Simulation summary

ordered Ti2Sn0.5Ge0.5AsTe2 in #121; DFT (LDA) (remark: doubtful: the cell and its end members may not have kept one structure); enthalpy of mixing ΔH_mix from the P-4m2 end members Ti2GeAsTe2 and Ti2SnAsTe2 5.369 meV/atom